Q: What does r²SCAN give for a (11-20) film of SrIn2SnO6 (about 11 Å thick (on the ordered crystal's own axes), with S for the outermost O)?
A: The IP is 6.75 eV.

Task: estimate the rVV10 result for a 2D sheet of MgSn3O4 [C2/m, monoclinic] (2 layers).
Answer: IP 4.80 eV